At the r2SCAN+rVV10 level, CuSn3O4 (space group Amm2) (on the lattice of CdSn3O4) shows a lowest optical phonon frequency at Γ (imaginary shown as negative) of 73.87 1/cm.
According to DFT-r2SCAN, SrHfO3 (space group Cmcm) has a lowest optical phonon frequency at Γ (imaginary shown as negative) of 57.87 1/cm, a relative permittivity εr (electronic contribution, averaged over directions) of 4.038 and an orientationally averaged refractive index in the long-wavelength limit of 2.010.
At the DFT-PBEsol level, Pt5AlSn (space group P4/mmm) shows a lowest optical phonon frequency at Γ (imaginary shown as negative) of 68.98 1/cm.
At the HSE06+D3 level, NiO2 (space group P6_3mc) (+1.5% biaxial strain in the (0001) plane, other dimensions held) shows a lowest optical phonon frequency at Γ (imaginary shown as negative) of 27.08 1/cm.
According to rVV10, ZrTeS4 (space group P2/m) has a lowest optical phonon frequency at Γ (imaginary shown as negative) of 41.37 1/cm.
At the MACE-MPA-0 (machine-learned potential) level, Ta2WSiC4 (space group P3m1) (-0.8% biaxial strain in the (0001) plane) shows a lowest optical phonon frequency at Γ (imaginary shown as negative) of 44.45 1/cm.
According to r2SCAN+D3(BJ), AuI (space group P-3m1) has a lowest optical phonon frequency at Γ (imaginary shown as negative) of -54.47 1/cm.
According to DFT-HSE06, MnP-type PdSi (space group Pnma) (-3.6% biaxial strain in the (100) plane) has a lowest optical phonon frequency at Γ (imaginary shown as negative) of 97.57 1/cm.
According to DFT-r2SCAN, ordered Ca0.75Sr0.25O (space group Cmmm) has a lowest optical phonon frequency at Γ (imaginary shown as negative) of 144.3 1/cm, an isotropic average of the lattice thermal conductivity tensor at 300 K of 10.76 W/(m·K) and a mean phonon thermal conductivity κph at 300 K, excluding phonon-isotope scattering of 10.86 W/(m·K).
At the DFT-PBEsol level, V2S5 (space group C2/c) shows a lowest optical phonon frequency at Γ (imaginary shown as negative) of 91.07 1/cm.
At the MACE-MPA-0 (machine-learned potential) level, Cs2AgCl7 (space group I4/mmm) shows a lowest optical phonon frequency at Γ (imaginary shown as negative) of 31.24 1/cm.
At the DFT-r2SCAN level, ordered Cd0.25Zn0.75Te (space group P-4m2) (+1.6% biaxial strain in the (001) plane) shows a lowest optical phonon frequency at Γ (imaginary shown as negative) of 39.14 1/cm, a relative permittivity εr (electronic contribution, averaged over directions) of 7.836 and an orientationally averaged refractive index in the long-wavelength limit of 2.799.